We ran r2SCAN+SOC on rhombohedral In6AlP2As5 in R3m, #160 (remark: doubtful: it includes the strain energy of another functional's geometry) and found that its formation energy is -0.42 eV per atom.

When La5ZnPb3 in P63/mcm is calculated with vdW-DF3-opt1, the formation energy is -0.57 eV per atom.

When hexagonal LiTaO2 in P63/mmc, #194 is calculated with DFT-LDA (remark: doubtful: it includes the strain energy of another functional's geometry), the formation energy is -2.84 eV per atom.

We ran SevenNet-l3i5 (machine-learned potential) on cubic ZrPtNi4 in F-43m, #216 and found that its formation energy is -0.49 eV per atom.